| Crystal | Symmetry | Functional | Result |
|---|---|---|---|
| YScSb | P4/nmm | r2SCAN+rVV10 | formation energy -1.03 eV atom⁻¹ |
| SnP4F2 | Pm | optB86b-vdW | calculated density 3.51 g cm⁻³ |